Calculated properties

Q: What does r²SCAN+rVV10 give for a C atom (in C5H9N2, which has no bond to the surface; bonded to 3 H and N; one of 2 alike) of reacted 1,3-dimethylimidazol-2-ylidene (turned into C5H9N2 (with H from the slab, with no bond to the surface)) on (0001) surface of ruthenium with every fcc hollow occupied by one hydrogen atom (coverage = 0.99/nm2) (remark: other products may be lower)?
A: The length of the shortest carbon–hydrogen bond is 1.09 Å, the maximum bond distance r_max(C–H) is 1.10 Å, the carbon–nitrogen bond length is 1.45 Å and the Δz above the uppermost heavy atom of the adsorbate-free surface is 3.5 Å.

Q: What does rev-vdW-DF2 give for the band of the Si-H stretch of SiH3 bonded to Si (2 modes per cell) at the reacting site after the step Si2H6(g) → Si2H5* + H* (at two bonded surface atoms (bare Ge and bare Ge)) on otherwise hydrogen-covered germanium (110) face (simulation cell of 1.4 nm²) (remark: not checked against measurements; the product may have lower forms)?
A: The infrared band strength per cell for out-of-plane polarisation is 66 km/mol.